Calculated properties

Within PET-OMAD-S+D3(BJ) (machine-learned potential), 4H-stannic sulfide (+5.4% shear, axes [0001] and [1$\bar{1}$00]) (remark: doubtful: it relaxed to a cell whose proportions differ from the given one's by over 8%) is found to have an energy relative to the unstrained cell of 3.115 meV/atom and a shear stress of 0.803 GPa.
Within DFT (LDA), argutite (germanium(IV) oxide) ((110) biaxial strain, ε = -2.25%) is found to have an energy relative to the unstrained cell of 22.25 meV/atom and a mean in-plane stress, positive in tension of -17.45 GPa.
Within PET-MAD-S 1.6 (machine-learned potential), zinc-blende SiGe in F-43m (+2.4% biaxial strain in the (110) plane) is found to have an energy relative to the unstrained cell of 12.28 meV/atom and a mean in-plane stress, positive in tension of 3.781 GPa.
Within DFT-r2SCAN, Al4 P3 Sb1 in #38 (-3.6% uniaxial deformation along [100], cell otherwise fixed) is found to have an energy relative to the unstrained cell of 14.34 meV/atom and a uniaxial stress, positive in tension of -5.805 GPa.